Calculated properties

Q: What does r2SCAN+rVV10 with HSE06 band edges give for orthorhombic AgCuS (010)/cubic GaAs (100)?
A: The valence band offset ΔEv (positive if lower in the substrate) is -0.394 eV and the conduction band offset ΔEc (positive if lower in the substrate) is -0.572 eV.

Task: estimate the r2SCAN+rVV10 result for P42/mnm RuO2(101) on P4/mmm CoPt(101).
Answer: ideal work of separation 2.70 J m-2, shortest nearest-neighbor distance across the interface 1.84 Å and work function difference (film minus the substrate) 0.190 eV

Q: What does r2SCAN+rVV10 give for monoclinic Ba2Bi2O5 (10-1) with a cubic Cu (111) overlayer (remark: this method failed a lab check: work of separation)?
A: The ideal work of separation is 0.760 J m-2.

Task: estimate the r2SCAN+rVV10 result for hexagonal MoTe2 (0001) with a rhombohedral KTbS2 (0001) overlayer.
Answer: ideal work of separation 0.212 J m-2, shortest nearest-neighbor distance across the interface 3.45 Å and interfacial dipole -1.88 eV